Simulation summary

Ru(0001) (clean surface), surface Ru atom (bonded to 9 Ru, and to Si of the adsorbate; level with the adsorbate-free surface's top heavy atom) beside reacted SiMeCl3 (split into CH3Cl2Si (on Ru) and Cl (on Ru)), coverage 0.99 per nm²
functional: r2SCAN ΔSCF on r2SCAN+rVV10 geometries
remark: its lab check passed, but had no case like this; other products may be lower
binding energy Eb of the ruthenium 3d5/2 level with respect to the Fermi energy after calibration to one experimental line: 279.58 eV
Ru 3d5/2 CLS relative to the substrate component: -0.41 eV
Ru 3d5/2 BE shift from the substrate line (initial-state part only): -0.47 eV
screening component of the substrate-referenced ruthenium 3d5/2 binding-energy shift: 0.06 eV

gaseous AuBr3, name: gold tribromide
functional: ωB97M-V//ωB97X-D3(BJ)
spin multiplicity of the ground state: 1

cubic In2O3, Sn_In defect, S6-symmetric In site, charge +1
functional: GGA-PBEsol
d_Sn–O (6 nearest O): 2.10 Å
Sn–O stretching force constant for the 6 nearest O neighbors: 6.0 eV/Å²

InGaZnO4 (amorphous), O atom (neighbours Ga at 1.84 Å (which has 4 O), Ga at 1.85 Å (4 O), In at 2.21 Å (6 O)), defect-free, quenched sample 8, 1 eV broadening, energy scale calibrated to ZnO's measured peak
functional: LAK with a full core hole on r2SCAN geometries
remark: not checked against measurements; a learned potential made the glass
O K-edge XAS peak cross-section (1st of 2 peaks): 1.18 Mb
peak absorption cross section at the oxygen K edge (2nd peak out of 2): 0.32 Mb